Task: estimate the PBEsol result for the (11-20) surface of CoCu3 (P-6m2) (6.2 Å film).
Answer: γ_surf 2.12 J/m²

Q: What does r²SCAN+D3(BJ)-ATM give for Zr6NO2 (Pnnm, #58)?
A: The density of states within about 0.4 eV of the Fermi energy is 0.529 states/eV per atom.

Task: estimate the r²SCAN+D3(BJ) result for Te substituting for Pt in 1T-PtSe2 (P-3m1) (1 in 9).
Answer: substitution energy 1.82 eV

Task: estimate the SOGGA result for La2Ir4CuSi3 (P-4m2).
Answer: density of states within about 0.4 eV of the Fermi energy 0.515 states/eV per atom